Task: estimate the PBEsol result for a single W adatom on Ti(0001) (unreacted with the surface) (remark: the same calculation in r2SCAN+rVV10 missed its lab check; includes a change of the slab's own moment; the program warned about an electronic state; the slab's magnetism may be an artefact).
Answer: binding energy relative to the free atom (positive = bound) 6.80 eV

Q: What does RPBE give for an isolated Ni atom on TiN(111) precovered with 1 ML of NH at the next-layer N positions (unreacted on the surface) (remark: the same calculation in r2SCAN+rVV10 missed its lab check; an idealized termination)?
A: The binding energy relative to the free atom (positive = bound) is 2.32 eV.